Computed values

Cu(cyclo[CCHCHCHCH])(P(CH3)3) adsorbed on Cu(111) was studied in optB88-vdW//rev-vdW-DF2 (remark: the same calculation in rev-vdW-DF2 missed its lab check), where its formation energy referenced to solid Cu and gas-phase CH₄, PH₃ and H₂ equals 6.16 eV.
Within r²SCAN, an O atom (bonded to 3 Ga at 1.87 to 2.07 Å) in amorphous Ga₂O₃ (a-Ga₂O₃) (defect-free, quenched sample 4) (remark: such values missed their lab check; a learned potential made the glass) is found to have an oxygen-17 quadrupolar coupling C_Q of 5.84 MHz and an asymmetry parameter η of the electric field gradient tensor of 0.72.
Within LC-ωPBE-D3(BJ)/SMD//B3LYP-D4, HF + SiH₂(OH)(SiH₃) → SiH₂F(SiH₃) + H₂O (in water) (undissociated molecules at 1 mol/L in pure water, no explicit solvent) (remark: checked against only a few measurements; the continuum hydrates HF too weakly) is found to have a reaction Gibbs energy Δ_rG at 25 °C of -30.9 kJ mol⁻¹.
A Mg-on-C substitution (Mg_C) in 4H-SiC (4H polytype, quasi-cubic (k) C site, charge +4, Mg relaxed off the site, like an interstitial beside a vacancy) was studied in HSE06 (remark: from a small supercell, whose images affect the defect strongly; rough, as an atom is too loosely held to be harmonic), where its Mg–C bond-stretching force constant (closest C atom among the neighbours of Mg and of its original site) equals 5.2 eV/Å², its Mg–Si bond-stretching force constant (closest Si atom among the neighbours of Mg and of its original site) equals 9.9 eV/Å², its Mg–Si bond-stretching force constant k (2nd–3rd closest Si among the neighbours of Mg and of its original site) equals 7.5 eV/Å² and its Mg–Si stretching force constant for the 4th nearest Si among the neighbors of Mg and of its initial site equals 1.8 eV/Å².